1. 3C-SiC (F-43m), Be on C's site, neutral, 2 unpaired electrons, 1e20 defects/cm³: PBEsol (partly with r²SCAN force constants) + T-matrix and Boltzmann transport (remark: the same calculation in r2SCAN missed its lab check; leaves out scattering by the defect's spin or reorientation; may not be converged in the phonon mesh; from a small supercell, whose images affect the defect strongly) lattice thermal conductivity at 300 K (free paths limited by boundaries to 20 nm) 26.0 W/(m K), lattice thermal conductivity at 300 K (free paths limited by boundaries to 100 nm) 49.1 W/(m K), lattice thermal conductivity at 300 K (free paths limited by boundaries to 1000 nm) 70.6 W/(m K)